HgGeF6 (R-3); PBEsol+D3; orientationally averaged effective hole mass (harmonic average) 2.748 m_0; Hill shear modulus 16.60 GPa; polycrystalline Young's modulus (Hill) 44.06 GPa; elastic modulus C11 65.38 GPa; elastic modulus C12 23.70 GPa
rhombohedral In₄AsSb₃ (R3m); HSE06; ΔHf -0.24 eV atom⁻¹
Ba3Sb2 (P-3m1); AFQMC; cohesion energy 3.417 eV atom⁻¹
GaAl2NP2 (Imm2); PET-OMAD-S+D3(BJ) (machine-learned potential) (remark: without LO-TO splitting); highest phonon wavenumber at q = 0 (without LO–TO splitting) 703 cm⁻¹
tetragonal Sc₄RuAg₃ (P4/mmm); r2SCAN+SOC; atomic volume 18.9 Å3/atom
hexagonal VSe (P6̄m2); HSE06; theoretical band-gap energy 0.00 eV
rhombohedral IrPt (R3̄m), keeping the IrRh lattice; HSE06; theoretical band-gap energy 0.00 eV
monoclinic Hf₃TiO₈ (C2/m), under biaxial strain of -2.4% in the (001) plane; HSE06+BSE; Eb^exc of the direct-exciton ground state 0.519 eV; n at 589 nm including e–h interaction 2.302